First-principles data

amorphous HfO2 with 6.7 OH per nm², reaction O-H* + Hf(NMe2)4 → O-Hf(NMe2)3* + HNMe2 (Hf(NMe2)4 = tetrakis(dimethylamido)hafnium) at a full inhibitor layer of (3-aminopropyl)triethoxysilane (bound by APTES + H* → SiC7H18NO2* + C2H6O; 1.7 per nm²), 1.19 nm² cell, gas at 10 Pa; transition-state theory on ωB97M-V//r2SCAN+rVV10 (remark: not checked against measurements; from a constrained structure, not a true saddle; one patch of a glass that a learned potential made; the separated products may be too high; the true top may be higher; with estimated vibrations); log₁₀ of the net reaction rate per surface site (s⁻¹) at 150 °C, side reactions ignored -11.5; log₁₀ of the net reaction rate per surface site (s⁻¹) at 250 °C, side reactions ignored -10.3; log₁₀ of the net reaction rate per surface site (s⁻¹) at 350 °C, side reactions ignored -9.5